First-principles data

## cubic ScSn2TaO6 (Fm-3m)
MACE-MPA-0 (machine-learned potential) results
remark: without LO-TO splitting
highest zone-center phonon frequency: 795 cm⁻¹

## rhombohedral Mg4PdHg2 (R-3m)
GGA-PBEsol results
remark: without LO-TO splitting
highest zone-center phonon frequency: 249 cm⁻¹

## monoclinic C28Cl14O6 (P21/c)
SevenNet-0+D3(BJ) (machine-learned potential) results
remark: without LO-TO splitting
highest zone-center phonon frequency: 1792 cm⁻¹

## tetragonal Ta5Ni (P4/mmm)
GGA-PBEsol results
remark: without LO-TO splitting
highest zone-center phonon frequency: 185 cm⁻¹

## trigonal CsLuZnF6 (P312)
PET-MAD-S 1.6+D3(BJ) (machine-learned potential) results
remark: without LO-TO splitting
highest zone-center phonon frequency: 464 cm⁻¹

## orthorhombic PtCuPS2 (Cmc21)
MACE-MPA-0 (machine-learned potential) results
remark: without LO-TO splitting
highest zone-center phonon frequency: 422 cm⁻¹

## Au4AlGa3O8 (P1)
MACE-MPA-0 (machine-learned potential) results
remark: doubtful: it relaxed to a cell whose proportions differ from the given one's by over 8%; without LO-TO splitting
highest zone-center phonon frequency: 743 cm⁻¹

## tetragonal ScAuAg (I4mm)
LDA results
remark: without LO-TO splitting
highest zone-center phonon frequency: 236 cm⁻¹

## orthorhombic Hf2ZnAl (Pmmm)
LDA results
remark: without LO-TO splitting
highest zone-center phonon frequency: 302 cm⁻¹

## trigonal Ti2Co8NiGa (P3m1)
MACE-MPA-0 (machine-learned potential) results
remark: without LO-TO splitting
highest zone-center phonon frequency: 361 cm⁻¹

## tetragonal Mg2CuFeO3Se (P4/nmm)
PET-OMat-S (machine-learned potential) results
remark: without LO-TO splitting
highest zone-center phonon frequency: 723 cm⁻¹

## tetragonal BeNi2Si (P4/mmm)
HSE12s results
remark: without LO-TO splitting
highest zone-center phonon frequency: 444 cm⁻¹